Simulation summary

Compound  Space group  Case  Theory  Remark  Result
Zr0.619Mo0.381S2  P-3m1  random alloy  r2SCAN+rVV10  -  mixing energy 39.7 meV per atom; regular solution parameter Ω 0.505 eV per shared site; net spin magnetic moment per atom 0.13 μB per atom; calculated density 4.10 g/cc; volume in excess of the Vegard's law prediction 1.5 %
YSnF7 (yttrium tin fluoride)  P21/c  point defect S_F, 4e (0.02, 0.74, 0.95)  hybrid DFT (HSE06)  further charges may be stable  E(+3/+2) - E_VBM 1.91 eV; E_CBM - E(+3/+2) 5.75 eV; E(+2/+1) - E_VBM 2.80 eV; E_CBM - E(+2/+1) 4.87 eV; E(+1/0) - E_VBM 3.48 eV; E_CBM - E(+1/0) 4.19 eV